First-principles data

KMg3ZnAsO3 in Amm2, no. 38 by SevenNet-0 (machine-learned potential) (remark: doubtful: the cell and its end members may not have kept one structure) => energy of mixing from KZn4AsO3 and KMg4AsO3 in the P-6m2 structure -19.38 meV/atom